Pb2MgSn2S5 (R-3m) was studied in PET-OMat-S (machine-learned potential), where its volume equals 24 Å³/atom.